When GaAs (F-43m) with Ge on 3.12% of the As sites (6.9×10²⁰ cm⁻³) (periodic array of neutral dopants, at the undoped r2SCAN lattice, no spin-orbit coupling) is calculated with r2SCAN (remark: not checked against measurements), the band velocity relative to the undoped band's (corrected for the array's band folding, at the Fermi surface) is 1.01, the spectral weight kept by the unfolded band (at the Fermi surface) is 88 %, the share of the band on Ge (at the Fermi surface) is 7.1 % and the share of the band on the replaced atom before doping (at the Fermi surface) is 2.3 %.
We ran transition-state theory on r2SCAN+rVV10 on the reaction Mo(NMe2)4 → C8H23MoN4* + H* (by C-H scission; Mo(NMe2)4 = tetrakis(dimethylamido)molybdenum) at a full inhibitor layer of acetic acid (bound by AcOH → C2H3O2* + ½ H2; 7.4 per nm²), less one molecule per cell, on bare W(110) (1.48 nm² cell, gas at 10 Pa) (remark: not checked against measurements; a product has no bond to the surface, and might desorb; an unconfirmed saddle; the inhibitors move aside, over an unknown barrier; with estimated vibrations) and found that its log10 of the net rate per site in s⁻¹, ignoring competing reactions (150 °C) is -26.6, its log10 of the net rate per site in s⁻¹, ignoring competing reactions (250 °C) is -22.7 and its log10 of the net rate per site in s⁻¹, ignoring competing reactions (350 °C) is -20.0.
When an In atom (bonded to 6 O; 2.86 Å from the defect) at interstitial H (charge +1; as a hydroxyl; nearest metals Ga at 2.4 Å, Zn at 2.5 Å, Ga at 2.5 Å, Ga at 2.8 Å and In at 2.9 Å) in In-Ga-Zn oxide (amorphous, 2:2:1 metal atomic ratio) is calculated with r2SCAN (remark: such values missed their lab check, which had only other elements; a learned potential made the glass; includes a lasting rearrangement of the glass), the quadrupole coupling C_Q of ¹¹⁵In is 217 MHz and the field-gradient asymmetry η is 0.38.
When gaseous Rh(O)H (name: hydridooxorhodium) is calculated with ωB97M-V//ωB97X-D3(BJ) (remark: a ground state's spin is unsure), the Rh 4d share of the extra electron's orbital in the relaxed anion is 41 %, the Rh 5s share of the extra electron's orbital in the relaxed anion is 32 %, the O 2p share of the extra electron's orbital in the relaxed anion is 23 % and the root-mean-square radius of the extra electron's orbital in the relaxed anion is 1.6 Å.
We ran RPBE on hexagonal tantalum nitride (TaN) (space group P6̄m2, no. 187) (WC structure, (101̄0) biaxial tension, equal in-plane strains, zero out-of-plane normal stress) and found that its mean in-plane true stress (at 0.8% biaxial strain) is 5.69 GPa, its mean in-plane true stress (at 2% biaxial strain) is 13.6 GPa, its mean in-plane true stress (at 4% biaxial strain) is 25.0 GPa, its mean in-plane true stress (at 6% biaxial strain) is 34.1 GPa, its mean in-plane true stress (at 8% biaxial strain) is 41.1 GPa and its mean in-plane true stress (at 10% biaxial strain) is 46.2 GPa.
We ran harmonic transition-state theory on RPBE//rev-vdW-DF2 on the elementary step COH* → OH* + C* on the Mo/N termination of β-Mo₂N(001) and found that its log10 of the forward rate constant in s⁻¹ (200 °C) is 12.2, its log10 of the forward rate constant in s⁻¹ (300 °C) is 12.4, its log10 of the forward rate constant in s⁻¹ (400 °C) is 12.4 and its log10 of the backward rate constant in s⁻¹ (300 °C, per site at unit coverages) is 0.9.
When the reaction O-[C4H12NSi]* + Ru(dmpd)2 → O-Ru(dmpd)* + [C4H12NSi]dmpd (Ru(dmpd)2 = bis(2,4-dimethylpentadienyl)ruthenium) at a full inhibitor layer of bis(dimethylamino)dimethylsilane (bound by SiMe2(NMe2)2 + H* → SiC4H12N* + C2H7N; 2.1 per nm²) on amorphous SiO2 with 4.1 OH per nm² (1.45 nm² cell, gas at 10 Pa) is calculated with transition-state theory on rev-vdW-DF2//r2SCAN+rVV10 (remark: not checked against measurements; a higher saddle may lie on the way; a spectator ligand has slipped on or left its metal; one patch of a glass that a learned potential made; the slab has a lower form; with estimated vibrations), the log10 of the rate constant of the reaction from the adsorbed state in s⁻¹ (250 °C) is -31.7.
When Al(C₂H₅)I on the Al-terminated (001) surface of θ-phase CuAl₂ is calculated with rev-vdW-DF2 (remark: this method missed its lab check), the formation energy (against Al(s), CH4(g), HI(g) and H2(g)) is -0.75 eV.
When the etch step (*Si)2SiF2 + HF(g) → (*Si)SiF3 + *SiH (HF breaking the Si-Si back bond; once the site has reacted with 1 HF) on Si(111) with one H bonded to every outermost Si atom (surface area of 1.15 nm² per cell) is calculated with rev-vdW-DF2//r2SCAN+rVV10 (remark: not checked against measurements), the adsorption energy before reaction (negative if bound) is -0.25 eV and the reaction energy (from the separated reactants to the product) is -1.07 eV.
We ran r2SCAN+rVV10 on tetragonal P42/nmc HfO₂ with Sn substituting 6.25% of the cations (relaxed lattice parameters and positions (zero stress), one Hf₃₀Sn₂O₆₄ SQS, no configurational averaging) and found that its mean Bader charge of Sn is 2.60 e, its mean Bader charge of Hf is 2.74 e and its mean Bader charge of O is -1.36 e.
When the fragmentation of gas-phase Ni(CO)₃(OH₂)⁺ to H₂O⁺ and neutral Ni(CO)₃ is calculated with ωB97M-V//ωB97X-D3(BJ) (remark: not checked against measurements; the double hybrid and the other functionals disagree), the dissociation energy at 0 K is 5.88 eV.
We ran RPBE//rev-vdW-DF2 on the reaction Al(N(CH3)2)3Cl* → Al(N(CH3)2)2Cl* + N(CH3)2* on Al/Co-terminated CoAl(110) (remark: this method puts whole depositions too far uphill) and found that its reaction energy (each species adsorbed separately) is -0.99 eV.